Simulation summary

When hexagonal Mn2OTe (P-6m2) is calculated with PBE, the magnetic moment is 0.00 Bohr magnetons per atom.
When trigonal vanadium diselenide (VSe2) (P-3m1) is calculated with LDA (remark: not the ground state; doubtful), the magnetic moment is 0.00 Bohr magnetons per atom.
When cubic CdZnYEr (F-43m) is calculated with PBEsol, the magnetic moment is 0.62 Bohr magnetons per atom.
We ran PW91 on cubic MnCu3KS4 (P-43m) ((001)-plane biaxial strain: +1.5%) and found that its magnetic moment is 0.33 Bohr magnetons per atom.
When cubic CuDyCs2Cl6 (Fm-3m) is calculated with PBEsol, the magnetic moment is 0.50 Bohr magnetons per atom.
When cubic Ag2YTm (Fm-3m) (+1.5% equibiaxial strain in (111), other strain components zero) is calculated with PBE, the magnetic moment is 0.33 Bohr magnetons per atom.
Experiment gives Fe3C (Pnma) a saturation moment per atom of 1.2 μB (cementite, 291 K, average per Fe atom at 18 C). When Fe3C (Pnma) is calculated with PBEsol, the magnetic moment is 1.30 Bohr magnetons per atom.
When MgNiO2 (R-3m) is calculated with PBE (remark: doubtful), the magnetic moment is 0.50 Bohr magnetons per atom.
We ran PBE on tetragonal Sn8Ru8OsMn7 (I4/mmm) and found that its magnetic moment is 0.09 Bohr magnetons per atom.
When orthorhombic ZrFeAgO4 (Pnma) is calculated with r2SCAN, the magnetic moment is 0.00 Bohr magnetons per atom.
When trigonal Mn2PBr (P3m1) is calculated with HSE03, the magnetic moment is 0.00 Bohr magnetons per atom.
We ran PW91 on trigonal AgCo2Rh (P3m1) and found that its magnetic moment is 0.97 Bohr magnetons per atom.
We ran PBE+U on orthorhombic V6SrO16 (Amm2) and found that its magnetic moment is 0.00 Bohr magnetons per atom.
When tetragonal MnGe4Se2Te3 (I4mm) is calculated with PBE, the magnetic moment is 0.49 Bohr magnetons per atom.
We ran LDA on La2AlRuS6 (P4/mmm) and found that its magnetic moment is 0.12 Bohr magnetons per atom.
When CuNiNbO4 (P4122) is calculated with r2SCAN, the magnetic moment is 0.28 Bohr magnetons per atom.
When trigonal WVS3Se (P3m1) (cell parameters taken from TaWS3Se) is calculated with r2SCAN+rVV10, the magnetic moment is 0.17 Bohr magnetons per atom.
We ran PBE on orthorhombic CuFeMg2Sb2 (Pnma) and found that its magnetic moment is 0.00 Bohr magnetons per atom.
When orthorhombic TiCrCN (Pmmm) ((001)-plane biaxial strain: +1.2%) is calculated with PBE, the magnetic moment is 0.00 Bohr magnetons per atom.
When trigonal MnCrPGe (P3m1) is calculated with PBEsol (remark: not the ground state), the magnetic moment is 0.36 Bohr magnetons per atom.
We ran PBE on Co3Ag (Pmmm) (+3% biaxial strain in the (001) plane) and found that its magnetic moment is 1.27 Bohr magnetons per atom.
We ran r2SCAN on monoclinic Co2SrSi2O8 (C2) and found that its magnetic moment is 0.61 Bohr magnetons per atom.
We ran r2SCAN on rhombohedral MnPbAs2 (R3m) (at 4 GPa) and found that its magnetic moment is 1.01 Bohr magnetons per atom.
We ran r2SCAN on trigonal NiPtCoFe3 (P3m1) and found that its magnetic moment is 1.84 Bohr magnetons per atom.
We ran PBEsol on tetragonal FeMoCa2Si2 (P-4m2) (at 1.5 GPa) and found that its magnetic moment is 0.38 Bohr magnetons per atom.
When orthorhombic NbVO4 (Cmmm) (at 4 GPa) is calculated with PBEsol, the magnetic moment is 0.30 Bohr magnetons per atom.
We ran LDA on hexagonal Sn2Au3Co3 (P-6m2) ((0001)-plane biaxial strain: +3%) and found that its magnetic moment is 0.33 Bohr magnetons per atom.
We ran r2SCAN on Co3Pt2Pd2 (I4/mmm) and found that its magnetic moment is 1.03 Bohr magnetons per atom.
We ran PBE+D3(BJ) on hexagonal VMoS2Te2 (P-6m2) and found that its magnetic moment is 0.16 Bohr magnetons per atom.
We ran PBE on hexagonal FeTa3S6 (P6322) (alternating spin-up and spin-down (0001) planes) and found that its magnetic moment is 0.00 Bohr magnetons per atom.
When trigonal Fe5MnSe6 (P-3m1) is calculated with LDA, the magnetic moment is 0.20 Bohr magnetons per atom.
We ran r2SCAN on Fe5CoSe6 (P-3m1) (remark: doubtful: the cells may be in different spin or electronic states, so their differences needn't come from the stated change) and found that its magnetic moment is 1.35 Bohr magnetons per atom.